Simulation summary

## CuAl2 (I4/mcm), O trapped at a vacancy of Al, O next to 3 Al, including the vacancy's formation, O taken from O2 gas, removed Al referred to the pure element
PBEsol on rescaled r2SCAN geometries results
remark: not checked against measurements
solution energy (without zero-point energy): -2.52 eV
solution energy (with zero-point energy from r2SCAN): -2.49 eV

## one Sc atom on a substrate-free 1H-TaS2 single layer with an isolated S vacancy in the upper atomic plane of S
rev-vdW-DF2 results
remark: the same calculation in r2SCAN+rVV10 missed its lab check; a site away from the opening is lower
binding energy (at its deepest site, against the free atom, positive if bound): 5.58 eV
energy relative to bulk Sc (at its deepest site): -1.46 eV
energy relative to an adatom on the pristine sheet (at its deepest site): 0.82 eV

## bare Pt(111) versus methylated amorphous SiO2 (a model of SiOCH), with 2.8 Si-CH3 and 1.4 OH per nm², initial uptake of tricarbonyl(trimethylenemethane)ruthenium after the inhibitor bis(dimethylamino)dimethylsilane (100 Pa; a full layer wherever it stays), gas-phase precursor at a pressure of 10 Pa
transition-state theory on r2SCAN+rVV10 (no better than guessing on published processes) results
remark: this method missed its lab check on sticking probabilities; first steps on ideal surfaces, not a film's selectivity; one patch of a glass that a learned potential made; the limits are for a further step that takes 1 s or no time; the slab may have a lower form; this approach missed its lab check on selectivity; uptake on Pt(111) may be too high; uptake on SiOCH may be too high
lower limit of log10 of the uptake rate on Pt(111) over that on SiOCH (150 °C): 20.5
upper limit of log10 of the uptake rate on Pt(111) over that on SiOCH (150 °C): 21.8

## non-crystalline Ga-Zn oxide of metal composition Ga:Zn = 1:1, Zn atom (neighbours O at 1.98, 2.00, 2.04 and 2.05 Å; H at 2.03 Å; nearest metal Ga at 2.82 Å; 1.9 Å from the defect) at an O vacancy holding one H (charge 0; as H on metal; the missing O was bonded to 2 Ga and 1 Zn; nearest metals Zn at 1.9 Å, Ga at 1.9 Å, Ga at 2.3 Å, Zn at 3.3 Å and Ga at 3.3 Å)
LAK on r2SCAN geometries results
remark: not checked against measurements; a learned potential made the glass; the isotropic part lacks core polarization; this form is never the stable one in HSE06
isotropic ⁶⁷Zn hyperfine coupling: 8.9 MHz
principal ⁶⁷Zn hyperfine value (smallest in size): 7.7 MHz
principal ⁶⁷Zn hyperfine value (middle in size): 8.1 MHz
principal ⁶⁷Zn hyperfine value (largest in size): 11.0 MHz

## the gas-phase dissociation TiF(NH2)⁺ → Ti(NH2)⁺ + F
ωB97M-V//ωB97X-D3(BJ) results
remark: not checked against measurements
dissociation energy at 0 K: 5.64 eV

## rutile-structured TiO2 with N-for-O substitutions and O vacancies (2 and 1, respectively, per 8 f.u.), clamped single-domain crystal at 0 K, lowest-energy atomic arrangement found, optimized at zero stress, space group Imm2, referred to ideal rutile axes a ≤ b
DFT (PBEsol) results
remark: the same calculation in r2SCAN+rVV10 missed its lab check; undoped rutile TiO2 comes out much too soft
mean static permittivity: 78.0
static permittivity along a: 64.5
static permittivity along b: 64.5
static permittivity along c: 105

## aqueous cleavage of the Si-Cl bond of Si(OSiH3)(OH)2-Cl (a cluster model of SiO2 with leftover Cl) by F⁻, 3 added explicit waters, c(etchant) = 1 mol/L, along the associative path
ωB97M-V/SMD//B3LYP-D4 results
remark: this method missed its lab check
electronic energy of the reactant complex relative to the separated reactants: -66.1 kJ/mol
electronic energy of the first transition state relative to the separated reactants (Si-F forms): -51.1 kJ/mol
electronic energy of the intermediate relative to the separated reactants (adduct): -89.8 kJ/mol
electronic energy of the second transition state relative to the separated reactants (Si-Cl breaks): -87.3 kJ/mol
electronic energy of the product complex relative to the separated reactants: -144.1 kJ/mol

## AlZr (Cmcm), off-center N on the Al site
r2SCAN meta-GGA results
remark: may depend on the cell's size
relaxation volume (192-site supercell): -4.8 Å³
distance from the defect atom to the nearest Zr atom: 2.09 Å
displacement of the N defect atom from the center of its site: 1.13 Å